At the DFT-r2SCAN level, a neutral O vacancy in Ca2LaFeO6 [R-3] (40-atom cell) (remark: not the ground state; doubtful) shows a total spin magnetic moment of the cell of 12 Bohr magnetons.
According to DFT-PBEsol, Br substituting for Se in a sheet of NiSe2 (2.08% Br) (remark: doubtful: the k-mesh, or the interpolation on it, may be too coarse) has a total spin magnetic moment of the cell of 0.914 Bohr magnetons and a largest atomic spin magnetic moment of 0.074 Bohr magnetons.